Simulation summary

Within DFT-r2SCAN, FeAg3F7 (Cm, monoclinic) is found to have a density of states within about 0.4 eV of the Fermi level of 0.301 states/eV per atom, a spin polarisation near the Fermi level of 63.92 % and a largest spin moment on one atom of 4.094 μB. Within DFT-PBEsol, BaPdNiZn (R3m, rhombohedral) is found to have a density of states within about 0.4 eV of the Fermi level of 0.550 states/eV per atom.